RPBE//r2SCAN+rVV10 gives the reaction 1/2 Br2(g) → Br(surface) on initially bare Mo(100), after adsorbing 10.1 Br per nm² (0.79 nm² cell) (remark: r2SCAN+rVV10 missed its lab check; r2SCAN+rVV10's magnetism here may be an artefact) an avg. reaction energy, zero to current coverage of -1.79 eV and an average ΔE of reaction over the coverage range from 7.6 per nm² to the present coverage of -0.49 eV. TASK on r2SCAN+rVV10 geometries predicts that (111)-oriented polar orthorhombic Hf$_{0.5}$Zr$_{0.5}$O$_2$ (space group Pca2_1) between short-circuited (0001)-oriented ruthenium electrodes (6 cation planes thick, ordered alloy, hcp Ru strained to fit the film, abrupt single-domain model, polarization counted from cubic fluorite, with Sc in place of all the outermost cations and 1/2 O removed for each outermost cation at its top interface, polarized toward the top interface) (remark: not checked against measurements) has an out-of-plane E-field in the film (negative if depolarizing) of 2.3 MV/cm. collision theory for hard spheres 5 Å across gives the metathesis reaction InF$_3$ + SiH$_2$I$_2$ → InF$_2$I + SiH$_2$FI in the gas phase (remark: not checked against measurements; no saddle was found, and the real rate may be far lower) a log10 of an upper limit on the rate constant (cm³ molecule⁻¹ s⁻¹) at 100 °C in the high-pressure limit of -9.7, a log10 of an upper limit on the rate constant (cm³ molecule⁻¹ s⁻¹) at 200 °C in the high-pressure limit of -9.6, a log10 of an upper limit on the rate constant (cm³ molecule⁻¹ s⁻¹) at 300 °C in the high-pressure limit of -9.6 and a log10 of an upper limit on the rate constant (cm³ molecule⁻¹ s⁻¹) at 400 °C in the high-pressure limit of -9.5. ωB97M-V//ωB97X-D3(BJ) gives gaseous YEt(OH) (name: ethyl(hydroxo)yttrium) (remark: not checked against measurements) an EA_ad of 0.85 eV. rev-vdW-DF2 predicts that the band of the rock of NH2 bonded to Si (5 modes per cell) at the reacting site before the step Mo(CO)6 → Mo(CO)5* + CO on β-Si3N4(0001) with 6.0 NH2 and 6.0 NH per nm² (1.5 nm² cell) (remark: not checked against measurements) has an absolute IR intensity A per cell (E-field perpendicular to the surface) of 7.5 km/mol. G0W0@ωB97X-D3(BJ)//ωB97X-D3(BJ) gives gaseous IrF3(NH2) (name: amidotrifluoroiridium) (remark: not checked against measurements) a negative of the energy of occupied level 7 relative to vacuum, counted from the highest, degenerate levels grouped of 13.5 eV, a negative of the energy of occupied level 8 relative to vacuum, counted from the highest, degenerate levels grouped of 14.0 eV, a negative of the energy of occupied level 9 relative to vacuum, counted from the highest, degenerate levels grouped of 14.3 eV, a negative of the energy of occupied level 10 relative to vacuum, counted from the highest, degenerate levels grouped of 14.5 eV, a negative of the energy of occupied level 11 relative to vacuum, counted from the highest, degenerate levels grouped of 15.1 eV and a negative of the energy of occupied level 12 relative to vacuum, counted from the highest, degenerate levels grouped of 15.5 eV. r²SCAN gives yttrium interstitial in amorphous In$_2$O$_3$ (charge +3 e, most stable site in each amorphous cell, cell-averaged) (remark: this method missed its lab check; a learned potential made the glass) a minimum interatomic distance to Y of 2.23 Å. r2SCAN+rVV10 gives a surface O atom (bonded to H and Hf, and to Ti of the adsorbate; accepting an H bond from O; 0.1 Å above the adsorbate-free surface's top heavy atom) beside intact adsorbed Ti(OiPr)4 on (-111)-oriented monoclinic HfO$_2$ after surface hydroxylation (2.3 × 10¹⁴ terminal and 2.3 × 10¹⁴ bridging OH groups/cm²) (at a coverage of 0.57/nm²) an O–H bond length of 0.96 Å, an O–Hf bond length of 2.08 Å, an O–Ti bond length to the adsorbate of 2.20 Å and a H···acceptor distance of the hydrogen bond accepted from O of 2.29 Å. HSE06 on r2SCAN geometries gives a Ga atom (bonded to 4 O; 3.70 Å from the defect) at an O vacancy holding one H (charge +1; as H on metal; the missing O was bonded to 3 Ga; nearest metals Ga at 1.8 Å, Ga at 2.3 Å, Ga at 3.1 Å, Zn at 3.1 Å and Ga at 3.5 Å) in amorphous Ga-Zn oxide (Ga:Zn = 5:1) (remark: such values missed their lab check; a learned potential made the glass) a C_Q(⁷¹Ga) of -19.3 MHz. PBE0-D3(BJ)//ωB97X-D3(BJ) gives the gas-phase oxidative addition Rh(Me-amd)(CO)2 + GeH4 → RhH(Me-amd)(GeH3)(CO)2 (Me-amd: N,N'-dimethylacetamidinate) (remark: the same calculation in ωB97M-V missed its lab check on transition metals' reaction enthalpies) a ΔH of reaction at 298 K of -14.8 kJ/mol. B3LYP-D4/C-PCM gives the first transition state in the aqueous oxidation of the Si-H bond of SiH(SiH3)2-H (a cluster model of silicon) by H2O2 (4 further explicit waters, etchant at 1 mol/L, multistep oxidation; at this point: Si-O forms and 2 H transfers) an interatomic distance r(Si-H) for the bond to the departing group of 1.495 Å, an unsigned wavenumber of the imaginary mode of 631 1/cm, a d(Si–O) of the forming bond of 2.071 Å and a ∠(incoming group···central atom–leaving group) of 78 °. HSE gives an ordinary Ge–Ge bond carrying an added F atom near the GeO$_2$/Ge(001) interface, with the GeO$_2$ nitrided (at a depth of 1.1 Å in the Ge from interface 2) (remark: one site in one model; not checked against measurements) a passivation energy relative to F$_2$ molecules (negative if exothermic) with the Fermi level at Ge midgap of -2.30 eV and an energy change on passivation by HF, giving off 1/2 H$_2$, with the Fermi level at the centre of the germanium band gap (negative if energy is released) of 0.61 eV. HSE gives the V_O + 2H defect close to the HfO$_2$/Si(001) interface (2.7 Å into the amorphous HfO$_2$ from interface 1, the upper (001) face of silicon against HfO$_2$) (remark: one site in one model; a nearby site is lower; a lower state of another sort isn't counted; a lower structure may be missing; not checked against measurements) a passivation energy relative to H$_2$ molecules (negative if exothermic) with the Fermi level at Si midgap of -0.40 eV. r2SCAN+rVV10//rev-vdW-DF2 gives the reaction Al(dmap)I2* → AlI2* + dmap* on Al/Cu-terminated η2-CuAl(001) (axes b < c < a) (dmap: 1-dimethylamino-2-propoxide) (remark: this method puts whole depositions too far uphill) an energy change of the surface reaction, each species adsorbed on its own of 0.60 eV. r²SCAN predicts that an In atom (bonded to 5 O at 2.07 to 2.22 Å) in In$_2$O$_3$ (amorphous) (no defects, quench #5) (remark: such values missed their lab check, which had only other elements; a learned potential made the glass) has a ¹¹⁵In C_Q of 123 MHz and an asymmetry parameter η of the electric field gradient tensor of 0.48. r2SCAN+rVV10 gives the band of the rock of CH3 bonded to C (the highest in wavenumber of 3 such; 4 modes per cell) at the reacting site after the step O-H* + Mo(NtBu)2(NMe2)2 → O-Mo(NtBu)2(NMe2)* + HNMe2 on α-cristobalite SiO$_2$(101) surface with 4.9 single silanol groups per nm² (in-plane cell area of 1.6 nm²) (remark: such values missed their lab check in r2SCAN+rVV10; the product may have lower forms) a lowest harmonic normal-mode frequency within the band of 1037 1/cm and a harmonic vibrational frequency of the band's highest mode of 1042 1/cm.